## MgK2ZnH2F4 (I4/mmm)
r²SCAN+D4 results
remark: doubtful: the cell and its end members may not have kept one structure
ΔE_mix vs. Fm-3m MgK2ZnF6 and Fm-3m MgK2ZnH6: -30.05 meV atom⁻¹

## Sc2PdCuAl4 (Amm2)
PET-MAD-S 1.6 (machine-learned potential) results
bulk modulus B: 95 GPa